{"compound": "B/P co-doped amorphous silica (3 B and 2 P per 14 Si, Si28B6P4O75 supercell)", "system": "reaction P-O + HCl → P-Cl + H-O of one molecule with one P-O bond, product structure for a typical bond of length 1.56 Å, where the P under attack has 4 O neighbors and the departing O has 1 P and 1 Si, at 147° to the bond", "method": "r2SCAN+rVV10", "remark": "the glass is a bond-switching model", "distance of the departing oxygen atom from the attacked phosphorus atom [Å]": 3.56, "distance from the molecule-derived Cl to the attacked P site [Å]": 2.03, "separation of the migrating hydrogen from the molecule-derived chlorine [Å]": 2.02, "distance between the leaving-group oxygen and the transferring hydrogen [Å]": 0.97}